Task: estimate the ωB97M-V//r2SCAN+rVV10 result for Si2H6 adsorbed on α-cristobalite SiO2(101) with 2.4 OSiMe3 and 2.4 OH per nm² (coverage 0.61 per nm², intact) (remark: not checked against measurements; one of several forms of this termination).
Answer: adsorbate binding energy E$_b$ (more negative = stronger binding) -0.46 eV